Computed values

compound & symmetry & functional & average volume per atom [Å³ per atom] \\
\hline
Sn₃SSe₂Te₃ & P3m1, No. 156 & r2SCAN+rVV10 & 28.8 \\